trigonal Cs2Ca4SiAs2(0001) [No. 164] by DFT (r2SCAN) => specific surface energy 0.04 J/m^2
trigonal thallium iridate(10-11) [No. 152] by DFT (r2SCAN) => specific surface energy 1.18 J/m^2
NdTe3 [P21/m], (10-3) surface by r²SCAN+D4 => specific surface energy 0.25 J/m^2
Aurivillius-phase Bi2W2O9(100) [No. 60] by DFT (r2SCAN) => specific surface energy 0.91 J/m^2
monoclinic Li3Ag2AuGa4Al2O12(001) [No. 12] by DFT (r2SCAN) (remark: may be polar) => specific surface energy 2.29 J/m^2
GdAgHg7Cd3Te4Se8 [P1], (010) surface by r²SCAN+rVV10 => specific surface energy 0.27 J/m^2
trigonal Ta2MoO6(0001) [No. 162] by r²SCAN+U+rVV10 => specific surface energy 0.93 J/m^2
NdAl3C3 [P63/mmc], (20-21) surface by DFT (r2SCAN) => specific surface energy 1.64 J/m^2
Ni3Al2Si2 [R-3m], (0001) surface, no spin by DFT (r2SCAN) => specific surface energy 1.18 J/m^2
tetragonal Hf7Zr8WO32(100) [No. 121] by DFT (r2SCAN) => specific surface energy 2.16 J/m^2
orthorhombic BaSr3Cu12O16(013) [No. 71] by DFT (r2SCAN) (remark: may be polar) => specific surface energy 0.90 J/m^2
tetragonal MnIrGa2(101) [No. 139] by DFT (r2SCAN) => specific surface energy 1.24 J/m^2
hexagonal TiTa4N5(10-12) [No. 194] by DFT (r2SCAN) => specific surface energy 2.83 J/m^2
tetragonal EuNi2As2(111) [No. 129] by DFT (r2SCAN) => specific surface energy 0.98 J/m^2
monoclinic Ag2AuIn3O6(31-1) [No. 12] by r²SCAN+rVV10 => specific surface energy 0.96 J/m^2
tetragonal MgZr4Pt4Au2Pb4Sn(301) [No. 82] by r²SCAN+rVV10 (remark: may be polar) => specific surface energy 1.51 J/m^2
triclinic CaHf15O31(001) [No. 1] by DFT (r2SCAN) => specific surface energy 1.28 J/m^2
hexagonal ErRh2Si3(11-21) [No. 191] by DFT (PBEsol) => specific surface energy 1.52 J/m^2
orthorhombic CoRu(100) [No. 51] by RPBE => specific surface energy 2.10 J/m^2
CaPd3N [Pm-3m], (221) surface by DFT (r2SCAN) => specific surface energy 1.11 J/m^2
tetragonal Ca4As2O(112) [No. 122] by r²SCAN+rVV10 (remark: may be polar) => specific surface energy 0.77 J/m^2
ScWB3 [Cmcm], (101) surface by DFT (r2SCAN) => specific surface energy 2.76 J/m^2
triclinic PbY8In7O24(-111) [No. 2] by DFT (r2SCAN) => specific surface energy 1.18 J/m^2
tetragonal Ca2TiO4(101) [No. 139] by r²SCAN+rVV10 (remark: perhaps lowered by a distortion) => specific surface energy 1.16 J/m^2
hexagonal Li3Ca3RhPd2(11-20) [No. 189] by r²SCAN+rVV10 => specific surface energy 0.85 J/m^2
rhombohedral W2Mo2C3O2(11-20) [No. 166] by DFT (r2SCAN) => specific surface energy 3.37 J/m^2
trigonal Sr3HfTiGeO9(11-20) [No. 156] by DFT (r2SCAN) => specific surface energy 1.39 J/m^2
rhombohedral PbMg2ZrO6(0001) [No. 146] by DFT (r2SCAN) => specific surface energy 1.13 J/m^2
LuHfTaN4 [P21/c], (102) surface by DFT (r2SCAN) => specific surface energy 1.60 J/m^2
Sr3LaZr4AsO11 [P21], (001) surface by DFT (r2SCAN) => specific surface energy 0.62 J/m^2
tetragonal Rb2MgHfO2F4(110) [No. 123] by DFT (r2SCAN) => specific surface energy 0.96 J/m^2
Ta6Ga2Ge9As [C2], (10-1) surface by DFT-LDA => specific surface energy 1.78 J/m^2